Computed values

LDA gives PtCu4 [R-3m] (+1.5% biaxial strain in the (0001) plane) a density of states within about 0.2 eV of the Fermi level of 0.348 states/eV per atom. LDA (VWN) gives Cu₂NiPt [C2/m, no. 12] a density of states within about 0.2 eV of the Fermi level of 0.605 states/eV per atom and a mean Fermi velocity of 4.604 10⁵ m/s. r²SCAN gives CHfNZr [R3m, no. 160] a density of states within about 0.2 eV of the Fermi level of 0.227 states/eV per atom and a mean Fermi velocity of 9.011 10⁵ m/s. GGA-PBEsol gives CCr₂Ga MAX phase [P6₃/mmc, no. 194] (-3% [1-100] uniaxial strain) a density of states within about 0.2 eV of the Fermi level of 0.786 states/eV per atom, an energy relative to the unstrained cell of 9.950 meV/atom and a uniaxial stress, positive in tension of -9.835 GPa. optB88-vdW predicts that NbS₂Se₂W [P3m1, no. 156] has a density of states within about 0.2 eV of the Fermi level of 0.473 states/eV per atom. revPBE predicts that IrNbPtTa₅ [Pmm2, no. 25] has a density of states within about 0.2 eV of the Fermi level of 0.728 states/eV per atom. r²SCAN gives rock-salt NTi a density of states within about 0.2 eV of the Fermi level of 0.409 states/eV per atom, a mean Fermi velocity of 7.267 10⁵ m/s, a shear modulus (Hill average) of 202.8 GPa, a Young's modulus (Hill average) of 495.6 GPa, an elastic constant C11 of 621.4 GPa and an elastic constant C12 of 135.3 GPa. In the lab, it shows a shear modulus of 192 GPa (cubic), a Young's modulus of 440 GPa, a C11 of 625 GPa (cubic) and a C12 of 171 GPa (cubic). LDA predicts that PtSe₄Ti [P-3m1, no. 164] (biaxial ε∥ = +1%, (0001) plane) has a density of states within about 0.2 eV of the Fermi level of 0.309 states/eV per atom.